DFT results

Task: estimate the TASK on r²SCAN geometries result for hexagonal SiC (4H, P6₃mc) containing 7.6×10²⁰ Be atoms/cm³ in place of 1.56% of the C atoms (periodic supercell, dopant charge state q = 0, k site next to 4 Si, undoped r2SCAN cell parameters, site point group 3m, SOC not included) (remark: not checked against measurements; another form is close in energy, and other methods may prefer it; the valence band edge is ill-defined).
Answer: calculated mean position of the majority-spin Be p level in the band gap with respect to the valence band top 0.60 eV, calculated lower edge of the majority-spin Be p in-gap level relative to the valence band maximum 0.48 eV, calculated highest energy of the majority-spin Be p-like gap state above the top of the valence band 0.71 eV, occupation of the in-gap majority-spin Be p state 100 % and Be weight of the majority-spin Be p gap level 27 %